DFT results

We ran SOGGA on Ta3Nb3In2 in I4mm and found that its calculated energy gap is 0.00 eV.
We ran HSE06+D3(BJ) on BaRuAs in P4/nmm, tetragonal and found that its calculated energy gap is 0.00 eV.
We ran HSE06 on Ca$_2$Ir$_4$InGe$_3$ in P-4m2, tetragonal (ε_[001] = -1.2%, uniaxial) and found that its calculated energy gap is 0.00 eV.
When C4H6AuF6N2P in Pa-3 (-1% uniaxial strain along [110]) is calculated with r2SCAN+D3(BJ) (remark: doubtful: the cell may not be fully relaxed), the calculated energy gap is 4.91 eV.
When MoCr$_3$Al$_2$C$_2$ in P3m1, trigonal is calculated with HSEsol+SOC, the calculated energy gap is 0.00 eV.
We ran HSE06+D3 on C$_4$H$_5$IN$_2$O in P-1, triclinic ((010)-plane biaxial strain: -1.5%) and found that its calculated energy gap is 4.66 eV.
When AlB$_4$N$_5$ in I-4m2, tetragonal (-1.5% biaxial strain in (100), no Poisson relaxation) is calculated with GFN1-xTB (tight binding), the calculated energy gap is 2.35 eV.
We ran HSE06 on Au$_2$Co$_2$TeO$_6$ in C2/m, monoclinic and found that its calculated energy gap is 1.19 eV.
Experiment gives Si0.8C0.2 (alloy, amorphous) a band gap of 2.0 eV (film, plasma-deposited from SiH4 and C2H4). When CSi$_4$ in Imm2, orthorhombic is calculated with r2SCAN, the calculated energy gap is 0.00 eV.
We ran HISS on Nb2RuAl3 in P63/mmc and found that its calculated energy gap is 0.00 eV.
When Au$_4$Cu$_3$In in I4/mmm, tetragonal (ε_[100] = +2.4%, uniaxial) is calculated with HSE06, the calculated energy gap is 0.00 eV.
When LiSeAsS in Cm, monoclinic ((100)-plane biaxial strain: -0.5%) is calculated with HSE06, the calculated energy gap is 0.86 eV.
When Mg$_4$PbSiO$_8$ in P3m1, trigonal is calculated with HSE06, the calculated energy gap is 3.74 eV.
When Cs$_2$SnCl$_2$At$_2$ in I4/mmm, tetragonal is calculated with HSE06, the calculated energy gap is 2.13 eV.
We ran MS-PBEl on Sc$_2$FeAl$_4$Sn$_2$ in I4/mmm, tetragonal and found that its calculated energy gap is 0.00 eV.
When MgZrRuRh in P-42m, tetragonal is calculated with r2SCAN, the calculated energy gap is 0.00 eV.
We ran optB88-vdW on Ir$_7$Al$_3$ in C2/m, monoclinic (+2% biaxial strain in (010), no Poisson relaxation) and found that its calculated energy gap is 0.00 eV.
We ran HSE06 on CsErCdTe$_3$ in Cmcm, orthorhombic (uniaxially strained by +1.5% along [001], zero transverse strain) (remark: doubtful) and found that its calculated energy gap is 2.08 eV.
When orthorhombic perovskite ScVO$_3$ (uniaxially strained by +1% along [010], zero transverse strain) is calculated with PBEsol, the calculated energy gap is 0.00 eV.
We ran r2SCAN on Pb$_3$SnTi$_2$O$_9$ in P4/mmm, tetragonal (at 1.5 GPa) and found that its calculated energy gap is 2.11 eV.
We ran HSE06 on Ti$_2$FePdAs$_2$ in I-42d, tetragonal (at 2.5 GPa) and found that its calculated energy gap is 1.35 eV.
When Ba$_2$CdO$_3$ in I4/mmm, tetragonal is calculated with LDA, the calculated energy gap is 1.47 eV.
When NaAg$_2$AlBr$_6$ in Fm-3m, cubic is calculated with r2SCAN, the calculated energy gap is 1.35 eV.
When Y$_2$ZnSb$_4$ in P-4m2, tetragonal is calculated with r2SCAN, the calculated energy gap is 0.00 eV.
We ran vdW-DF-cx on ordered Sr$_{2.5}$Ca$_{0.5}$Al$_2$ in P4/mmm, tetragonal and found that its calculated energy gap is 0.00 eV.
In experiments on unstrained Ta2O5 (phase not stated), the band gap is 3.9 eV. We ran r2SCAN on B-Ta$_2$O$_5$ in C2/c, monoclinic ((001)-plane biaxial strain: +1%) and found that its calculated energy gap is 3.54 eV.
When LaCuSe$_3$ in R-3c, rhombohedral is calculated with r2SCAN, the calculated energy gap is 0.00 eV.
We ran HSE06 on YSc$_2$In$_2$N$_5$ in I4/mmm, tetragonal and found that its calculated energy gap is 1.68 eV.
When Ba$_2$Mg$_2$As$_2$O in I4/mmm, tetragonal is calculated with r2SCAN, the calculated energy gap is 0.68 eV.
We ran HSE06 on LaZnPS in R-3m and found that its calculated energy gap is 0.92 eV.
When ZrN (phase not stated) is measured, the band gap is 0 eV (metallic, no gap). We ran SCAN on ZrN in P-62m, hexagonal and found that its calculated energy gap is 0.00 eV.
We ran evGW0@r2SCAN on TlSe-type In$_{0.5}$Ga$_{0.5}$Te (uniaxially strained by +3% along [100], zero transverse strain) (remark: doubtful) and found that its calculated energy gap is 0.55 eV.